First-principles data

Cu2CdSiS4 [Pmn21], at 600 K; r²SCAN; lattice component of thermal conductivity (κ_l): 1.8 W/m·K; phonon thermal conductivity of the isotopically pure crystal: 1.8 W/m·K; lattice thermal conductivity at a grain size of 100 nm: 1.1 W/m·K; lattice component of thermal diffusivity: 0.86 mm²/s; C_V/V: 2.10 MJ/(m³ K); anharmonic phonon linewidth as a percentage of phonon frequency (weighted by heat capacity): 6.8
half-Heusler TiPtSn [F-43m]; r²SCAN; thermal expansion contribution to the band gap temperature coefficient at room temperature: -0.02 meV/K; ΔE_g from zero-point lattice expansion: -3 meV; thermal expansion (TE) correction to the static-lattice bandgap at room temperature: -8 meV
CuHgSeCl [Pbam]; r²SCAN; square root of the a-axis mean-square displacement of Se at 298 K: 0.136 angstrom; RMS atomic displacement (Se, b axis, 298 K): 0.130 angstrom; rms vibrational amplitude of selenium in the c direction at 298 K: 0.130 angstrom; square root of the a-axis mean-square displacement of Cl at 298 K: 0.181 angstrom; RMS atomic displacement (Cl, b axis, 298 K): 0.147 angstrom; rms vibrational amplitude of chlorine in the c direction at 298 K: 0.157 angstrom
NiPdGe [P4/nmm]; r²SCAN; mean onsite force constant of the nickel atoms: 166 N/m; mean onsite force constant of the palladium atoms: 95 N/m; mean onsite force constant of the germanium atoms: 179 N/m